Calculated properties

With PBE, we obtain for PdPtSi2 in P2_1/m (superlattice with 1/1 periodicity) (remark: doubtful: it includes the strain energy of another functional's geometry) a formation energy per atom of -0.6 eV per atom.